Computed values

compound, space group, case, method, result
BeSiAsP, Cc, -, r2SCAN's bands fitted to HSE06's (with spin-orbit coupling), "HSE06 band gap of the underlying bands, including spin–orbit coupling 1.64 eV"
Ti2VO4, C2/m, -, r2SCAN+U, net spin moment 0.00 μB per atom
Sc3Ti2N4, P-3m1, "wavelength: 500, thickness: 10", r2SCAN, smallest principal plasma frequency ħω_p 1.92 eV; intermediate-to-maximum principal plasma frequency ratio 1; transparency bandwidth above the lowest plasmon energy 0.00 eV; reflectivity at 500 nm 36 %; plasmonic figure of merit −ε′/ε″ at 500 nm 0.32; perceptual lightness L* 77
LiSn3Se4, I4/mmm, -, r2SCAN+rVV10, V/N 24.5 Å³ per atom